According to r2SCAN + spin-orbit coupling, InCa3Sb3 [Pnma] has a VB spin splitting of 0.00 meV, a VB spin-splitting coefficient α of 0.00 eV Å, a magnitude of the conduction-band spin splitting of 0.00 meV and a coefficient α of the linear-in-k spin splitting in the conduction band of 0.00 eV Å.
At the r2SCAN + spin-orbit coupling level, KBaAsO4 [Pnma] shows a VB spin splitting of 0.00 meV, a VB spin-splitting coefficient α of 0.00 eV Å, a magnitude of the conduction-band spin splitting of 0.00 meV and a coefficient α of the linear-in-k spin splitting in the conduction band of 0.00 eV Å.
At the r2SCAN + spin-orbit coupling level, C28H28Cl6Fe2N4O2S2 [P-1] shows a VB spin splitting of 0.00 meV, a VB spin-splitting coefficient α of 0.00 eV Å, a magnitude of the conduction-band spin splitting of 0.00 meV and a coefficient α of the linear-in-k spin splitting in the conduction band of 0.00 eV Å.
At the r2SCAN + spin-orbit coupling level, C2H12F5N6Sb [C2/m] shows a VB spin splitting of 0.00 meV, a VB spin-splitting coefficient α of 0.00 eV Å, a magnitude of the conduction-band spin splitting of 0.00 meV and a coefficient α of the linear-in-k spin splitting in the conduction band of 0.00 eV Å.
According to r2SCAN + spin-orbit coupling, antimony thiophosphate (SbPS4) [C2221] has a VB spin splitting of 17 meV, a VB spin-splitting coefficient α of 0.19 eV Å, a magnitude of the conduction-band spin splitting of 110 meV and a coefficient α of the linear-in-k spin splitting in the conduction band of 0.73 eV Å.
At the r2SCAN + spin-orbit coupling level, Na3TlN4O12 [R32] shows a VB spin splitting of 0.00 meV, a magnitude of the conduction-band spin splitting of 64 meV and a coefficient α of the linear-in-k spin splitting in the conduction band of 0.18 eV Å.
According to r2SCAN + spin-orbit coupling, Nb13CuO33 [C2/m] has a VB spin splitting of 0.00 meV, a VB spin-splitting coefficient α of 0.00 eV Å, a magnitude of the conduction-band spin splitting of 0.00 meV and a coefficient α of the linear-in-k spin splitting in the conduction band of 0.00 eV Å.
According to r2SCAN + spin-orbit coupling, CdK3Br5 [I4/mcm] has a VB spin splitting of 0.00 meV, a VB spin-splitting coefficient α of 0.00 eV Å, a magnitude of the conduction-band spin splitting of 0.00 meV and a coefficient α of the linear-in-k spin splitting in the conduction band of 0.00 eV Å.
According to r2SCAN + spin-orbit coupling, sodium aluminum sulfate (NaAl(SO4)2) [C2/m] has a VB spin splitting of 0.00 meV, a VB spin-splitting coefficient α of 0.00 eV Å, a magnitude of the conduction-band spin splitting of 0.00 meV and a coefficient α of the linear-in-k spin splitting in the conduction band of 0.00 eV Å.
According to r2SCAN + spin-orbit coupling, ZrK2S4 [Pbca] has a VB spin splitting of 0.00 meV, a VB spin-splitting coefficient α of 0.00 eV Å, a magnitude of the conduction-band spin splitting of 0.00 meV and a coefficient α of the linear-in-k spin splitting in the conduction band of 0.00 eV Å.
According to r2SCAN + spin-orbit coupling, boron monoselenide (BSe) [R-3m] has a VB spin splitting of 0.00 meV, a VB spin-splitting coefficient α of 0.00 eV Å, a magnitude of the conduction-band spin splitting of 0.00 meV and a coefficient α of the linear-in-k spin splitting in the conduction band of 0.00 eV Å.
At the r2SCAN + spin-orbit coupling level, GaAg9S6 [P1] shows a VB spin splitting of 29 meV, a magnitude of the conduction-band spin splitting of 0.00 meV and a coefficient α of the linear-in-k spin splitting in the conduction band of 0.18 eV Å.
According to r2SCAN + spin-orbit coupling, TcLi2Na3O6 [C2/m] has a VB spin splitting of 0.00 meV, a VB spin-splitting coefficient α of 0.00 eV Å, a magnitude of the conduction-band spin splitting of 0.00 meV and a coefficient α of the linear-in-k spin splitting in the conduction band of 0.00 eV Å.
At the r2SCAN + spin-orbit coupling level, TlNa5F8 [I-4] shows a VB spin splitting of 0.00 meV and a magnitude of the conduction-band spin splitting of 0.00 meV.
At the r2SCAN + spin-orbit coupling level, BiAu2Cs4P [Amm2] shows a VB spin splitting of 0.00 meV, a VB spin-splitting coefficient α of 0.15 eV Å, a magnitude of the conduction-band spin splitting of 8 meV and a coefficient α of the linear-in-k spin splitting in the conduction band of 0.21 eV Å.
According to r2SCAN + spin-orbit coupling, BiSr3As [Pmmn] has a VB spin splitting of 0.00 meV, a VB spin-splitting coefficient α of 0.00 eV Å, a magnitude of the conduction-band spin splitting of 0.00 meV and a coefficient α of the linear-in-k spin splitting in the conduction band of 0.00 eV Å.
At the r2SCAN + spin-orbit coupling level, Ba2IBrF2 [P4mm] shows a VB spin splitting of 0.00 meV and a magnitude of the conduction-band spin splitting of 0.00 meV.
At the r2SCAN + spin-orbit coupling level, CeBr8 [C2/c] shows a VB spin splitting of 0.00 meV, a VB spin-splitting coefficient α of 0.00 eV Å, a magnitude of the conduction-band spin splitting of 0.00 meV and a coefficient α of the linear-in-k spin splitting in the conduction band of 0.00 eV Å.
According to r2SCAN + spin-orbit coupling, TlRb2CsCl6 [R-3] has a VB spin splitting of 0.00 meV, a VB spin-splitting coefficient α of 0.00 eV Å, a magnitude of the conduction-band spin splitting of 0.00 meV and a coefficient α of the linear-in-k spin splitting in the conduction band of 0.00 eV Å.
At the r2SCAN + spin-orbit coupling level, K2Ca2S3O12 [P213] shows a VB spin splitting of 2 meV and a magnitude of the conduction-band spin splitting of 0.00 meV.
According to r2SCAN + spin-orbit coupling, AgAu(CN)4 [P2/c] has a VB spin splitting of 0.00 meV, a VB spin-splitting coefficient α of 0.00 eV Å, a magnitude of the conduction-band spin splitting of 0.00 meV and a coefficient α of the linear-in-k spin splitting in the conduction band of 0.00 eV Å.
At the r2SCAN + spin-orbit coupling level, SnHgTl2S4 [I-42m] shows a VB spin splitting of 0.00 meV, a magnitude of the conduction-band spin splitting of 0.00 meV and a coefficient α of the linear-in-k spin splitting in the conduction band of 0.12 eV Å.
At the r2SCAN + spin-orbit coupling level, ZnSO4·H2O [C2/c] shows a VB spin splitting of 0.00 meV, a VB spin-splitting coefficient α of 0.00 eV Å, a magnitude of the conduction-band spin splitting of 0.00 meV and a coefficient α of the linear-in-k spin splitting in the conduction band of 0.00 eV Å.
According to r2SCAN + spin-orbit coupling, Cs3PO3F2 [Fmm2] has a VB spin splitting of 0.00 meV and a magnitude of the conduction-band spin splitting of 0.00 meV.
According to r2SCAN + spin-orbit coupling, BaSiP2 [C2/c] has a VB spin splitting of 0.00 meV, a VB spin-splitting coefficient α of 0.00 eV Å, a magnitude of the conduction-band spin splitting of 0.00 meV and a coefficient α of the linear-in-k spin splitting in the conduction band of 0.00 eV Å.
According to r2SCAN + spin-orbit coupling, Na2PtH4 [I4/mmm] has a VB spin splitting of 0.00 meV, a VB spin-splitting coefficient α of 0.00 eV Å, a magnitude of the conduction-band spin splitting of 0.00 meV and a coefficient α of the linear-in-k spin splitting in the conduction band of 0.00 eV Å.
According to r2SCAN + spin-orbit coupling, C11H10Cl2CuIN2S2 [P-1] has a VB spin splitting of 0.00 meV, a VB spin-splitting coefficient α of 0.00 eV Å, a magnitude of the conduction-band spin splitting of 0.00 meV and a coefficient α of the linear-in-k spin splitting in the conduction band of 0.00 eV Å.
At the r2SCAN + spin-orbit coupling level, KTlPbSe2 [C2/m] shows a VB spin splitting of 0.00 meV, a VB spin-splitting coefficient α of 0.00 eV Å, a magnitude of the conduction-band spin splitting of 0.00 meV and a coefficient α of the linear-in-k spin splitting in the conduction band of 0.00 eV Å.
According to r2SCAN + spin-orbit coupling, NaSi3As3 [Pbam] has a VB spin splitting of 0.00 meV, a VB spin-splitting coefficient α of 0.00 eV Å, a magnitude of the conduction-band spin splitting of 0.00 meV and a coefficient α of the linear-in-k spin splitting in the conduction band of 0.00 eV Å.
According to r2SCAN + spin-orbit coupling, U3PbRb2O12 [R-3m] has a VB spin splitting of 0.00 meV, a VB spin-splitting coefficient α of 0.00 eV Å, a magnitude of the conduction-band spin splitting of 0.00 meV and a coefficient α of the linear-in-k spin splitting in the conduction band of 0.00 eV Å.
At the r2SCAN + spin-orbit coupling level, ThCs2I5Cl [I4mm] shows a VB spin splitting of 0.00 meV, a VB spin-splitting coefficient α of 0.12 eV Å and a magnitude of the conduction-band spin splitting of 0.00 meV.
According to r2SCAN + spin-orbit coupling, Na2CO3·10H2O [Cc] has a VB spin splitting of 0.00 meV and a magnitude of the conduction-band spin splitting of 0.00 meV.